Crystal & Space group & System & Theory & Remark & Result & observed \\
\hline
SnIn$_2$ZnSb$_4$ & #25 & - & SOGGA & - & reflectance at 589 nm 42.03 %; refractive index at 589 nm 3.968; extinction coefficient at 589 nm 1.642; refractive index at 193 nm 0.711; extinction coefficient at 193 nm 2.045 & - \\
SnAg$_2$MgS$_4$ & #23 & - & HSE06 & - & computed smallest direct gap 2.857 eV & - \\
ordered GeS$_{1.5}$Te$_{0.5}$ & - & 2D sheet, ε$_{biax}$ = +1.6% in plane & HSE06 & doubtful & work function 5.39 eV & - \\
MoHf$_7$ & #123 & - & SevenNet-0 (machine-learned potential) & - & energy of formation -0.03 eV/atom & - \\
Zn$_2$Sn$_3$MgO$_6$ & #35 & - & rev-vdW-DF2 & - & energy of formation -1.49 eV/atom & - \\
copper zinc germanium sulfide & #40 & biaxially strained by -2% in the (001) plane & PBEsol & - & median energy of the optical transitions 3.845 eV; energy relative to the unstrained cell 4.819 meV/atom; mean in-plane stress, positive in tension -2.068 GPa & - \\
In$_3$VTi$_4$ & #139 & uniaxially strained by +3% along [100], zero transverse strain & SG4 & - & density of states within about 0.2 eV of the Fermi level 0.643 states/eV per atom; energy relative to the unstrained cell 9.374 meV/atom; uniaxial stress, positive in tension 5.730 GPa & - \\
Sr4Ca2SnGeS8 & C2/m & - & PET-OMat-S (machine-learned potential) & - & energy of formation -1.66 eV/atom & - \\
CuAu-ordered GaP$_{0.5}$As$_{0.5}$ & - & +2% biaxial strain parallel to (001), zero out-of-plane strain & GFN1-xTB (tight binding) & - & energy relative to the unstrained cell 7.790 meV/atom; mean in-plane stress, positive in tension 2.574 GPa & - \\
Cr3GaC2 & P63/mmc & - & PBEsol & - & density of states within about 0.4 eV of the Fermi level 0.985 states/eV per atom; spin polarisation near the Fermi level 7.35 %; shear modulus (Hill average) 112.9 GPa; Young's modulus (Hill average) 285.8 GPa; elastic constant C11 336.3 GPa; elastic constant C12 107.5 GPa & - \\
ScInGe$_2$O$_7$ & #12 & - & WC & doubtful: it includes the strain energy of another functional's geometry & energy of formation -2.12 eV/atom & - \\
C6H14N4O4Te2 & P-1 & - & r2SCAN+D3(BJ) & - & energy of formation -0.36 eV/atom & - \\
Ni$_3$MnS$_4$ & #215 & - & r2SCAN & - & energy of formation -0.55 eV/atom & - \\
Al$_6$W$_2$Ta & #21 & - & r2SCAN & - & volume 15.6 Å³/atom & - \\
TaZr$_5$SiC$_3$ & #156 & - & LDA & - & energy of formation -0.58 eV/atom & - \\
Pd$_2$Ni$_7$ & #189 & - & BLYP & - & density of states within about 0.2 eV of the Fermi level 1.836 states/eV per atom; spin polarisation near the Fermi level -81.36 %; largest spin moment on one atom 0.746 μB & - \\
TiAl$_2$BaO$_6$ & #148 & - & MACE-MPA-0+D3(BJ) (machine-learned potential) & - & bulk modulus 111 GPa & - \\
NiCo$_2$Ir$_{12}$ & #87 & - & MS0 & - & density of states within about 0.4 eV of the Fermi level 0.884 states/eV per atom; spin polarisation near the Fermi level 0.92 %; largest spin moment on one atom 1.971 μB & - \\
beta-mercury sulfide & #216 & - & r2SCAN & - & lattice constant a 5.938 Å; density 7.380 g/cm³; mean distance to the nearest neighbour 2.571 Å; shortest distance from Hg to its first shell of neighbours 2.571 Å; longest distance from Hg to its first shell of neighbours 2.571 Å & a = 5.851 Å (β, single crystal), density 7.7 g/cm³ (black, cubic, 298 K) \\
NiVGe & #187 & - & SCAN & - & density of states within about 0.2 eV of the Fermi level 1.004 states/eV per atom; mean Fermi velocity 1.895 10⁵ m/s & - \\
MnFe2MgN & P4/mmm & +1% biaxial strain in the (001) plane & r2SCAN & doubtful: it relaxed to a cell whose proportions differ from the given one's by over 8% & density of states within about 0.2 eV of the Fermi level 0.499 states/eV per atom; spin polarisation near the Fermi level -77.86 %; largest spin moment on one atom 3.264 μB; orbital moment of the most magnetic element 0.038 μB; energy relative to the unstrained cell 2.900 meV/atom; mean in-plane stress, positive in tension 3.561 GPa & - \\
Zr$_4$Hf$_4$CN & #12 & - & HSE06 & - & density of states within about 0.2 eV of the Fermi level 0.588 states/eV per atom & - \\
Sr3SiO & Pnma & +1.5% shear strain between [100] and [010] & MACE-MPA-0+D3(BJ) (machine-learned potential) & - & energy relative to the unstrained cell 0.643 meV/atom; shear stress 0.554 GPa & - \\
silver gallium sulfide & #156 & uniaxial [11$\bar{2}$0] strain of +3% & GLLB-SC & - & hole mass (harmonic mean over directions) 0.658 m_e & - \\